| crystal | method | remark | result |
|---|---|---|---|
| gaseous [W(OH)5]2 | r²SCAN-D4//PBE0-D3(BJ) | a ground state's spin is unsure | E(BS singlet) − E(triplet) -0.4 kJ mol⁻¹ |
| gaseous WOI2 | PBE0-D3(BJ) | - | energy of the broken-symmetry singlet relative to the triplet 22.2 kJ/mol |
| gaseous [VH4]2 | PBE0-D3(BJ) | a species has a lower, rearranged form | E(BS singlet) − E(triplet) 46.6 kJ mol⁻¹ |
| gaseous MoO2 | ωB97M(2)//PBE0-D3(BJ) | - | E(BS singlet) − E(triplet) 23.1 kJ mol⁻¹ |
| gaseous NiCp2 | ωB97M(2)//PBE0-D3(BJ) | - | energy of the broken-symmetry singlet relative to the triplet 24.6 kJ/mol |
| gaseous TiBr2 | ωB97M(2)//PBE0-D3(BJ) | - | E(BS singlet) − E(triplet) 39.9 kJ mol⁻¹ |
| gaseous [MoEt5]2 | PBE0-D3(BJ) | a ground state's spin is unsure | E(BS singlet) − E(triplet) -0.1 kJ mol⁻¹ |
| gaseous MoHCl3(PMe3)2 | ωB97M(2)//PBE0-D3(BJ) | - | E(BS singlet) − E(triplet) 18.9 kJ mol⁻¹ |